Computed values

ZnNi<sub>6</sub>Hf [#187] by PBEsol -> cell volume per atom 11.8 A^3/atom